Computed values

Calculations on an N atom (in C6H18MoN3; bonded to 2 C and Mo; accepting an H bond from O; one of 3 alike) of the adsorbed product of the step O-H* + Mo(NMe2)4 → O-Mo(NMe2)3* + HNMe2 on α-cristobalite SiO2(101) with 4.9 single silanols per nm² (coverage 0.61 per nm²) with PBEsol ΔSCF on r2SCAN+rVV10 geometries (remark: not checked against measurements; the product may have lower forms) yield a shift in N 1s binding energy relative to N bonded to 2 C and Mo in the gas-phase Mo(NMe2)4 molecule of 0.72 eV.

With HSE06 ΔSCF on r2SCAN geometries, we obtain for a pair made of a substitutional Ge impurity at the Si site and a substitutional Ti impurity at the Si site (Ge_{Si}–Ti_{Si}) in β-Si₃N₄ (charge 0, atom: N with 1 Si at 1.71 Å, 1 Ge at 1.82 Å and 1 Ti at 1.87 Å, 1.8 Å from the defect) (remark: such values missed their lab check) a N 1s core-level shift relative to the same site in the perfect crystal of -0.40 eV and a N 1s XPS chemical shift vs. the mean of all nitrogen sites in the defect-free crystal of -0.30 eV.

With HSE06 ΔSCF, we obtain for an N atom (bonded to 1 H at 1.02 Å and 2 Si at 1.67 to 1.72 Å; 5.7 Å from the defect's centre; 1.5 Å into the amorphous Si3N4 from the interface) at an N vacancy (charge -1; 1.2 Å into the amorphous Si3N4 from the interface) in a stack of Si3N4 on Si(111) (remark: atoms' shifts narrowly missed their lab check; one small model of the interface) a change in the same atom's N 1s binding energy on introducing the defect of -0.32 eV.

Calculations on a pair made of a substitutional Hf impurity at the Al site and an interstitial H atom (Hf_{Al}–Hᵢ) in AlN (charge 0, atom: N with 3 Al at 1.86 to 1.92 Å and 1 Hf at 2.04 Å, 2.0 Å from the defect) with r2SCAN ΔSCF (remark: such values missed their lab check) yield a N 1s core-level shift relative to the perfect crystal of -0.21 eV, an initial-state contribution to the N 1s core-level shift relative to the perfect crystal of -0.03 eV and a final-state contribution to the N 1s core-level shift relative to the perfect crystal of -0.18 eV.

Calculations on an N atom (in C6H14NSi; bonded to 2 C and Si) of reacted SiH3(NiPr2) (split into C6H14NSi (on Ta) and 3 × H (on Ta)) on clean Ta(110) (surface concentration Γ = 0.81 nm⁻²) with PBEsol ΔSCF on r2SCAN+rVV10 geometries (remark: not checked against measurements; other products may be lower) yield a N 1s CLS (reference: N bonded to 2 C and Si in SiH₃(NiPr₂) gas, WF of the adsorbate-free surface added) of -1.22 eV.

With HSE06 ΔSCF on r2SCAN+rVV10 geometries, we obtain for an N atom (bonded to 2 C and Ga, and to Ga of the surface) of intact adsorbed Ga(NMe2)3 on amorphous InGaZnO₄ surface with OH at an areal density of 6.9 nm⁻² (surface concentration Γ = 0.86 nm⁻²) (remark: not checked against measurements; one small patch, and a learned potential made the glass; the surface is metastable, as it has a lower form; a bond of the surface opens) a core-level N 1s binding-energy shift (relative to N bonded to 2 C and Ga in gaseous Ga(NMe2)3) of 0.64 eV.

Calculations on an N atom (bonded to 2 H and N; donating an H bond to O) of intact adsorbed N2H4 on monoclinic ZrO₂(-111) hydroxylated to 4.5 bridged OH groups/nm² (surface concentration Γ = 0.75 nm⁻²) with PBEsol ΔSCF on r2SCAN+rVV10 geometries (remark: not checked against measurements) yield a N 1s binding energy shift relative to N bonded to 2 H and N in gas-phase N₂H₄ of -1.08 eV.

With RPBE ΔSCF on r2SCAN+rVV10 geometries, we obtain for an N atom (in C2H6N; bonded to 2 C, and to Ti of the surface) of reacted Ta(NMe2)5 (split into C8H24N4Ta (on Si and Ti) and C2H6N (on Ti)) on clean (001) face of TiSi₂ in the C54 structure (surface concentration Γ = 0.64 nm⁻²) (remark: not checked against measurements; the thin slab distorts; the surface is metastable, as it has a lower form; other products may be lower) a core-level N 1s binding-energy shift (relative to N bonded to 2 C and Ta in gaseous Ta(NMe2)5, a mean over 5 such atoms, after adding the adsorbate-free surface's work function) of -1.52 eV.

With HSE06 ΔSCF on r2SCAN geometries, we obtain for a pair made of a substitutional Al impurity at the Ga site and an interstitial Li atom (Al_{Ga}–Liᵢ) in GaN (charge +1, atom: N with 1 Al at 1.92 Å, 1 Li at 1.97 Å and 3 Ga at 2.00 to 2.02 Å, 1.9 Å from the defect) (remark: such values missed their lab check) a N 1s core-level shift relative to the perfect crystal of 0.54 eV.

With PBEsol ΔSCF on r2SCAN geometries, we obtain for Cd on In's site next to N on P's site in zinc-blende InP (space group F-43m) (charge -1, atom: N with 3 In at 2.20 to 2.21 Å and 1 Cd at 2.30 Å, part of the defect) (remark: such values missed their lab check; one k-point can split like atoms by about 0.3 eV) a ΔEB(N 1s) relative to N_P (q = 0) of -0.49 eV.

Calculations on an N atom (in C8H24N4Ta; bonded to 2 C and Ta, and to Mo of the surface; N-C 1.45 to 1.47 Å, N-Ta 2.35 Å, N-surface Mo 2.19 Å) of reacted Ta(NMe2)5 (split into C8H24N4Ta (on Mo) and C2H6N (on Mo)) on clean Mo(110) (surface concentration Γ = 0.89 nm⁻²) with RPBE ΔSCF on r2SCAN+rVV10 geometries (remark: not checked against measurements; other products may be lower) yield a core-level N 1s binding-energy shift (relative to N bonded to 2 C and Ta in gaseous Ta(NMe2)5, a mean over 5 such atoms, after adding the adsorbate-free surface's work function) of 0.24 eV.

Calculations on an N atom (bonded to 4 Ga at 1.93 to 1.97 Å; 3.2 Å from the defect's centre; 5.9 Å into the GaN from the interface at the N face (000-1) of GaN) at an N vacancy (charge -1; 6.0 Å into the GaN from the interface at the N face (000-1) of GaN) in a stack of Si3N4 on the polar faces of GaN with PBEsol ΔSCF on HSE06 geometries (remark: atoms' shifts narrowly missed their lab check; one small model of the interface) yield a change in the same atom's N 1s binding energy on introducing the defect of -0.59 eV, a N 1s core-level shift in the initial-state approximation, with respect to the same atom in the absence of the defect of -0.46 eV and a final-state relaxation contribution to the N 1s BE shift vs. the same atom with no defect of -0.13 eV.

With PBEsol ΔSCF on r2SCAN+rVV10 geometries, we obtain for an N atom (in C7H12HfNO; bonded to 2 C and Hf, and to Hf of the surface) of the adsorbed product of the step O-Hf(C5H5)(NMe2)2* + H2O → O-Hf(C5H5)(NMe2)(OH)* + HNMe2 (earlier: HfCp(NMe2)3 binds at O-H and loses NMe2 as HNMe2) on monoclinic HfO₂(001) hydroxylated to 7.6 bridged OH groups/nm² (surface concentration Γ = 0.95 nm⁻²) (remark: not checked against measurements; the product may have lower forms) a core-level N 1s binding-energy shift relative to N bonded to 2 C and Hf in gaseous HfCp(NMe2)3, a mean over 3 such atoms of -0.08 eV.

Calculations on an N atom (bonded to 4 Ga at 1.95 to 2.08 Å; 3.0 Å from the defect's centre; 6.2 Å into the GaN from the interface at the N face (000-1) of GaN) at an N vacancy (charge -1; 6.2 Å into the GaN from the interface at the N face (000-1) of GaN) in a stack of pseudomorphic Al₀.₂₅Ga₀.₇₅N layer on a GaN(0001) substrate with PBEsol ΔSCF on HSE06 geometries (remark: atoms' shifts narrowly missed their lab check; one small model of the interface; the alloy is an ordered stand-in) yield a change in the same atom's N 1s binding energy on introducing the defect of -0.38 eV, a N 1s core-level shift in the initial-state approximation, with respect to the same atom in the absence of the defect of -0.20 eV and a final-state relaxation contribution to the N 1s BE shift vs. the same atom with no defect of -0.18 eV.

With r2SCAN ΔSCF on r2SCAN+rVV10 geometries, we obtain for an N atom (in C11H24N3Zr; bonded to 2 C and Zr; accepting an H bond from O; one of 2 alike) of reacted ZrCp(NMe2)3 (turned into C11H24N3Zr (with H from the slab, on O)) on amorphous Al2O3 with 7.2 OH per nm² (coverage 0.45 per nm²) (remark: not checked against measurements; one small patch, and a learned potential made the glass; the surface is metastable, as it has a lower form; other products may be lower) a shift in N 1s binding energy from N bonded to 2 C and Zr in gas-phase ZrCp(NMe2)3 (mean over 3 atoms) of 0.15 eV, an initial-state part of the N 1s shift (relative to N bonded to 2 C and Zr in gaseous ZrCp(NMe2)3, a mean over 3 such atoms) of 0.91 eV and a final-state (screening) part of the N 1s shift (relative to N bonded to 2 C and Zr in gaseous ZrCp(NMe2)3, a mean over 3 such atoms) of -0.76 eV.

Calculations on an N atom (in C8H24HfN4; bonded to 2 C and Hf; one of 3 alike) of reacted Hf(NMe2)4 (turned into C8H24ClHfN4 (with Cl from the slab, on Si)) on Si₀.₅Ge₀.₅(100)-(2×1):Cl with one Cl per dimer atom (surface concentration Γ = 0.82 nm⁻²) with HSE06 ΔSCF on r2SCAN+rVV10 geometries (remark: not checked against measurements; one random arrangement of the alloy; other products may be lower) yield a N 1s binding energy shift relative to N bonded to 2 C and one Hf in gas-phase TDMAH of -0.20 eV.

Calculations on an N atom (in C8H25HfN4; bonded to 2 C and Hf; one of 2 alike) of reacted Hf(NMe2)4 (turned into C8H25HfN4 (with H from the slab, on In and O)) on hydroxylated bixbyite In₂O₃(111) substrate with 3.4 × 10¹⁴ bridging OH groups/cm² (surface concentration Γ = 0.56 nm⁻²) with r2SCAN ΔSCF on r2SCAN+rVV10 geometries (remark: not checked against measurements; other products may be lower) yield a N 1s binding energy shift relative to N bonded to 2 C and one Hf in gas-phase TDMAH of -1.27 eV, an initial-state component of the N 1s XPS chemical shift with respect to N bonded to 2 C and Hf in gaseous tetrakis(dimethylamido)hafnium of -0.36 eV and a N 1s final-state shift referenced to N bonded to 2 C and Hf in gaseous TDMAHf of -0.91 eV.

Calculations on an N atom (in C12H29N3Ta; bonded to 2 C and Ta; one of 2 alike) of the adsorbed product of the step O-H* + Ta(NtBu)(NEt2)3 → O-Ta(NtBu)(NEt2)2* + HNEt2 on amorphous Ta2O5 with 4.7 OH per nm² (coverage 0.79 per nm²) with HSE06 ΔSCF on r2SCAN+rVV10 geometries (remark: not checked against measurements; one small patch, and a learned potential made the glass; the surface is metastable, as it has a lower form; the product may have lower forms) yield a core-level nitrogen 1s binding-energy shift relative to N bonded to 2 C and Ta in gaseous Ta(NtBu)(NEt2)3 of -1.04 eV.

Calculations on an N atom (in a molecule with no bond to the surface; bonded to 2 C and Ta; N-C 1.44 to 1.45 Å, N-Ta 2.04 Å; one of 4 alike) of intact adsorbed Ta(NMe2)5 on H-terminated Si(100)-(2×1) (one H per dimer atom) (surface concentration Γ = 0.85 nm⁻²) with r2SCAN ΔSCF on r2SCAN+rVV10 geometries (remark: not checked against measurements) yield a N 1s core-level shift referenced to N with 2 C neighbours and one Ta neighbour in Ta(NMe2)5 vapour, averaged over 4 such atoms of -0.83 eV, an initial-state component of the N 1s core-level shift (CLS) with respect to N bonded to 2 C and Ta in the free Ta(NMe2)5 molecule, averaged over the 4 such atoms of 0.23 eV and a screening part of the nitrogen 1s chemical shift, ref. N bound to 2 C and Ta in gaseous PDMAT, averaged over 4 such atoms of -1.06 eV.

Calculations on an N atom (bonded to C and W, and to 2 Ru of the surface) of intact adsorbed W(NtBu)2(NMe2)2 on clean Ru(0001) (surface concentration Γ = 0.63 nm⁻²) with RPBE ΔSCF on r2SCAN+rVV10 geometries (remark: not checked against measurements; partly dissociated, with a bond stretched by over 18%; at best metastable, as a reacted form is lower) yield a core-level N 1s binding-energy shift (relative to N bonded to C and W in gaseous W(NtBu)2(NMe2)2, after adding the adsorbate-free surface's work function) of 0.07 eV.

With PBEsol ΔSCF on HSE06 geometries, we obtain for an N atom (bonded to 1 H at 1.02 Å and 2 Si at 1.75 Å; 4.6 Å from the defect's centre; 4.6 Å into the amorphous Si2N2O from the other interface) at an O vacancy (charge 0; 2.8 Å into the amorphous Si2N2O from the interface) in a stack of Si₂N₂O on (001) silicon (remark: atoms' shifts narrowly missed their lab check; one small model of the interface) a change in the same atom's N 1s binding energy on introducing the defect of -0.03 eV, a N 1s core-level shift in the initial-state approximation, with respect to the same atom in the absence of the defect of 0.01 eV and a final-state relaxation contribution to the N 1s BE shift vs. the same atom with no defect of -0.04 eV.

Calculations on an N atom (bonded to 2 H and N, and to Zn of the surface; donating an H bond to O; one of 2 alike) of intact adsorbed N2H4 on (0001)-oriented wurtzite-phase ZnO, surface-hydroxylated to 5.6 bridging OH groups/nm² (surface concentration Γ = 0.92 nm⁻²) with PBEsol ΔSCF on r2SCAN+rVV10 geometries (remark: not checked against measurements; the slab has an unscreened polarization field; a bond of the surface opens) yield a N 1s binding energy shift relative to N bonded to 2 H and N in gas-phase N₂H₄ of -1.82 eV.

With PBEsol ΔSCF on HSE06 geometries, we obtain for an N atom (bonded to 3 Si at 1.71 to 1.76 Å; 6.6 Å from the defect's centre; 2.9 Å into the amorphous Si3N4 from the interface) at interstitial O (charge -2; 0.8 Å into the amorphous SiO2 from the interface) in a stack of SiO₂ with an underlying Si₃N₄ layer (remark: atoms' shifts narrowly missed their lab check; one small model of the interface; atoms move off their sites; not converged with the cell's size) a N 1s BE shift (reference: mean peak position inside the amorphous Si₃N₄, defect absent) of -0.77 eV and an initial-state component of the N 1s binding-energy shift, referenced to the average peak position inside the pristine a-Si₃N₄ of -0.96 eV.

With PBEsol ΔSCF on HSE06 geometries, we obtain for an N atom (bonded to 2 Si at 1.60 to 1.64 Å with an angle of 131°; 1.8 Å from the defect's centre; 3.7 Å into the amorphous Si3N4 from the interface at the N face (000-1) of Al0.25Ga0.75N) at an N vacancy (charge -1; 2.3 Å into the amorphous Si3N4 from the interface at the N face (000-1) of Al0.25Ga0.75N) in a stack of Si₃N₄/Al₀.₂₅Ga₀.₇₅N (polar faces) (remark: atoms' shifts narrowly missed their lab check; one small model of the interface; includes a wider rearrangement of the stack; a bond of the stack has broken; a lower structure may be missing; includes this model's interface dipole) a N 1s XPS chemical shift relative to the average binding energy inside defect-free Al₀.₂₅Ga₀.₇₅N of -1.64 eV, an initial-state part of ΔEB(N 1s) w.r.t. the mean EB of interior sites in Al₀.₂₅Ga₀.₇₅N with the defect absent of -2.08 eV and a screening part of ΔBE(N 1s) vs. avg. BE inside defect-free Al₀.₂₅Ga₀.₇₅N of 0.44 eV.